{"compound": "NaScP2S6", "space_group": "Fdd2", "system": "Zr substituting for Sc, 1 in 4", "method": "r2SCAN", "substitution energy [eV]": 1.62}
{"compound": "orthorhombic KO2Cl", "space_group": "Cmcm", "system": "Cl-site Br, 1 in 8", "method": "HSE06", "substitution energy [eV]": 0.23}
{"compound": "WAs2", "space_group": "C2/m", "system": "Br substituting for As (6-fold site), 1 in 24", "method": "r2SCAN+D3(BJ)-ATM", "substitution energy [eV]": 2.11}
{"compound": "hexagonal Ti3SiGe2", "space_group": "P6_3/mmc", "system": "Ti-site Ta (next to 6 Ge), 1 in 18", "method": "r2SCAN", "substitution energy [eV]": 0.92}
{"compound": "hexagonal Ir3Mo", "space_group": "P6_3/mmc", "system": "Mo-site Sb, 1 in 6", "method": "LDA", "remark": "doubtful: it includes the strain energy of another functional's geometry", "substitution energy [eV]": 1.95}
{"compound": "tetragonal AuGeAs2", "space_group": "I-42d", "system": "Au-site Ga, 1 in 8", "method": "r2SCAN", "substitution energy [eV]": -1.11}
{"compound": "monoclinic Sn2InCu2Ag3", "space_group": "Pm", "system": "Ag-site Au (next to 2 Ag, 4 Cu, 2 In and 3 Sn), 1 in 12", "method": "r2SCAN+D3(BJ)-ATM+SOC", "remark": "doubtful: it includes the strain energy of another functional's geometry", "substitution energy [eV]": -0.48}
{"compound": "monoclinic ordered Mg0.375Zn0.625S0.625Se0.375", "space_group": "Pm", "system": "Se-site As (site 3 of 3), 1 in 6", "method": "MACE-MPA-0 (machine-learned potential)", "substitution energy [eV]": 1.80}